Compound  Symmetry  Case  Theory  Remark  Result
CsSnI3  R3m  -  HSE06@PBE  doubtful: the k-mesh, or the interpolation on it, may be too coarse  calculated E_gap 0.58 eV
BaSrFeRuO6  F-43m  1 + 1 superlattice  PBEsol+SOC  not the ground state  net spin moment 0.46 Bohr magnetons per atom